| Crystal | Symmetry | Case | Theory | ΔEf [eV per atom] |
|---|---|---|---|---|
| ErPdGe | Pnma | - | PBE | -1.0 |
| Mg5N2TeCl2 | I4/mmm | - | r²SCAN+rVV10 | -1.3 |
| CuCr2Se3Cl | R-3m | - | r2SCAN | -0.8 |
| Ga2Si2O7 | C2/m | nonmagnetic calculation | r2SCAN | -2.5 |
| TaPaRb2Se6 | P-6m2 | - | r2SCAN | -1.3 |
| TlMoCl4 | C2/m | - | HSE06 | -1.1 |
| PtPrH5 | Pmc21 | - | r2SCAN | -0.5 |
| Mo3WO12 | Cm | - | r2SCAN | -2.1 |
| BiAgBa | P63/mmc | - | r2SCAN | -0.8 |
| SnTiF8 | P2/c | - | r²SCAN+rVV10 | -3.1 |
| TiMgLu2O6 | C2/m | - | r2SCAN | -3.5 |
| Sc2Hf5O13 | C2/m | - | PBE | -3.4 |